First-principles data

r2SCAN predicts that hexagonal LaNi2Al3 [P6/mmm] has a ρ of 5.55 g/cm3, a decomposition energy (negative if stable) of 61 meV atom⁻¹, an E_coh per atom of 4.60 eV atom⁻¹ and a DOS at the Fermi level of 0.60 per eV per atom.
r2SCAN gives SbP [Fm-3m] a ρ of 5.78 g/cm3, a decomposition energy (negative if stable) of 162 meV atom⁻¹, an E_coh per atom of 2.80 eV atom⁻¹ and a DOS at the Fermi level of 0.32 per eV per atom.
In experiments on YB2 (P6/mmm), the density is 5.05 g/cm³ (AlB2 type, calculated from the unit cell). r2SCAN predicts that AlB2-type YB2 [P6/mmm] has a ρ of 5.04 g/cm3, a decomposition energy (negative if stable) of -5 meV atom⁻¹, an E_coh per atom of 6.13 eV atom⁻¹ and a DOS at the Fermi level of 0.28 per eV per atom.
In experiments on TiOF2 (cubic, Pm-3m), the density is 3.09 g/cm³ (X-ray diffraction). r2SCAN+rVV10 gives monoclinic TiOF2 [Cc] a ρ of 3.33 g/cm3 and an E_coh per atom of 5.89 eV atom⁻¹.
r2SCAN predicts that monoclinic K4Ge3Te6 [C2] has a ρ of 4.08 g/cm3, a decomposition energy (negative if stable) of 20 meV atom⁻¹ and an E_coh per atom of 2.90 eV atom⁻¹.
r2SCAN+rVV10 gives tetragonal HoAsS4 [I41/acd] a ρ of 4.38 g/cm3 and a decomposition energy (negative if stable) of 82 meV atom⁻¹.
r2SCAN+rVV10 predicts that LiPH2 [P-421m] has a ρ of 1.24 g/cm3 and an E_coh per atom of 2.70 eV atom⁻¹.
optB86b-vdW gives cubic NbSeI [F-43m] a ρ of 6.31 g/cm3 and a decomposition energy (negative if stable) of 8 meV atom⁻¹.
r2SCAN+D4 gives rhombohedral Cd3Br2F4 [R-3m] a ρ of 5.80 g/cm3 and a decomposition energy (negative if stable) of 12 meV atom⁻¹.
r2SCAN gives Y2HfZrSb2 [P-4m2] a ρ of 7.56 g/cm3, a decomposition energy (negative if stable) of 41 meV atom⁻¹, an E_coh per atom of 5.13 eV atom⁻¹ and a DOS at the Fermi level of 0.72 per eV per atom.
r2SCAN+rVV10 gives Pb2Ge10Te11I2 [Cm] a ρ of 6.35 g/cm3, a decomposition energy (negative if stable) of 37 meV atom⁻¹ and an E_coh per atom of 3.24 eV atom⁻¹.
In the lab, Nd2Ti2O7 (P21/m) shows a density of 5850 kg/m³. r2SCAN gives Nd2Ti2O7 [I4/mmm] a ρ of 5.62 g/cm3 and a decomposition energy (negative if stable) of 66 meV atom⁻¹.
r2SCAN predicts that cubic Cs3AlF6 [Fm-3m] has a ρ of 4.51 g/cm3 and an E_coh per atom of 4.50 eV atom⁻¹.
r2SCAN+rVV10 predicts that orthorhombic CsHgAs [Cmcm] has a ρ of 5.97 g/cm3 and an E_coh per atom of 1.96 eV atom⁻¹.
PBEsol gives tetragonal LaNi2B2C [I4/mmm] a ρ of 7.06 g/cm3 and a DOS at the Fermi level of 0.37 per eV per atom.
r2SCAN gives orthorhombic BaAuTl2Bi [Cmcm] a ρ of 9.86 g/cm3, a decomposition energy (negative if stable) of 96 meV atom⁻¹, an E_coh per atom of 2.85 eV atom⁻¹ and a DOS at the Fermi level of 0.48 per eV per atom.
r2SCAN predicts that tetragonal KBe4GeAs2 [P4mm] has a ρ of 3.57 g/cm3, an E_coh per atom of 3.35 eV atom⁻¹ and a DOS at the Fermi level of 0.096 per eV per atom.
Measurements on NaNbO3 (orthorhombic, Pbcm) find a density of 4.55 g/cm³. r2SCAN+rVV10 predicts that NaNbO3 [R-3c] has a ρ of 4.64 g/cm3 and an E_coh per atom of 6.06 eV atom⁻¹.
r2SCAN predicts that delafossite CuTaN2 [R-3m] has a ρ of 9.15 g/cm3, a decomposition energy (negative if stable) of 149 meV atom⁻¹ and an E_coh per atom of 6.06 eV atom⁻¹.
rev-vdW-DF2 predicts that TiTe [P-6m2] has a ρ of 6.93 g/cm3, a decomposition energy (negative if stable) of 59 meV atom⁻¹ and a DOS at the Fermi level of 0.26 per eV per atom.
r2SCAN+D4 predicts that trigonal GaNH2 [P-3m1] has a ρ of 3.38 g/cm3 and a decomposition energy (negative if stable) of 47 meV atom⁻¹.
r2SCAN+rVV10 predicts that LiGeBr3 [R-3] has a ρ of 4.07 g/cm3, a decomposition energy (negative if stable) of 35 meV atom⁻¹ and an E_coh per atom of 3.02 eV atom⁻¹.
r2SCAN+rVV10 predicts that triclinic Tl3MoO4(HTeO3)·2H2O [P-1] has a ρ of 5.85 g/cm3, a decomposition energy (negative if stable) of 56 meV atom⁻¹ and an E_coh per atom of 4.02 eV atom⁻¹.
r2SCAN+rVV10 predicts that I-Cu2WSe4 has a ρ of 6.33 g/cm3 and an E_coh per atom of 4.29 eV atom⁻¹.
r2SCAN predicts that trigonal LaGaWO6 [P312] has a ρ of 6.81 g/cm3, a decomposition energy (negative if stable) of 62 meV atom⁻¹ and an E_coh per atom of 6.24 eV atom⁻¹.
r2SCAN+rVV10 gives rhombohedral TlLuS2 [R-3m] a ρ of 7.49 g/cm3, a decomposition energy (negative if stable) of -44 meV atom⁻¹ and an E_coh per atom of 4.96 eV atom⁻¹.
r2SCAN gives rhombohedral K2MoAs2 [R-3] (no spin) a ρ of 3.87 g/cm3, an E_coh per atom of 2.90 eV atom⁻¹ and a DOS at the Fermi level of 0.645 per eV per atom.
r2SCAN predicts that hexagonal LaB2N3 [P-62m] has a ρ of 4.88 g/cm3, a decomposition energy (negative if stable) of 16 meV atom⁻¹ and an E_coh per atom of 6.60 eV atom⁻¹.
As measured, Cu3Se2 (P-421m) has a density of 6.59 g/cm³ (umangite, calculated from unit cell, X-ray cell). r2SCAN predicts that umangite (Cu3Se2) has a ρ of 6.67 g/cm3, a decomposition energy (negative if stable) of -38 meV atom⁻¹, an E_coh per atom of 3.54 eV atom⁻¹ and a DOS at the Fermi level of 0.77 per eV per atom.
PBEsol predicts that hexagonal SrLaPt2Sb2 [P-6m2] has a ρ of 9.33 g/cm3 and a DOS at the Fermi level of 0.45 per eV per atom.
r2SCAN+rVV10 gives rhombohedral YScCF2 [R-3m] a ρ of 4.39 g/cm3 and an E_coh per atom of 6.26 eV atom⁻¹.
r2SCAN gives cubic NbOsSn [F-43m] a ρ of 11.07 g/cm3, a decomposition energy (negative if stable) of 73 meV atom⁻¹, an E_coh per atom of 6.03 eV atom⁻¹ and a DOS at the Fermi level of 1.20 per eV per atom.